First-principles data

* C18H11BrN3O4Re (P-1): r2SCAN+rVV10 energy above hull (E<sub>hull</sub>) 231 meV per atom, E<sub>coh</sub> per atom 5.48 eV/atom, mass density 2.33 g/cm3, formation energy E<sub>f</sub> calculated with spin–orbit coupling (SOC) -0.216 eV/atom
* BaMgAuZn2 (Imm2): DFT (r2SCAN) reflectance at 450 nm 57 %, reflectance at 550 nm 60 %, reflectance at 633 nm 73 %, reflectance at 650 nm 75 %